Computed values

At the HSE level, FrCrF₄ in P-62m, #189 shows a sizes of the largest moments within atomic spheres (Cr) of 2.38 μB. According to HSE, CsTlRhCl₆ in P312, #149 has a sizes of the largest moments within atomic spheres (Tl) of 0.27 μB.